Calculated properties

Calculations on SnPt2O6 (C2/m, monoclinic) with r²SCAN yield a calculated E_g of 1.89 eV.